1. sodium antimony disulfide (No. 12): r²SCAN, of the electrons alone, at long wavelengths birefringence δ 3.450, refractive index (RI) 4.125
2. HgCd₂Te₃ (No. 9): r²SCAN, of the electrons alone, at long wavelengths birefringence δ 0.016, refractive index (RI) 3.056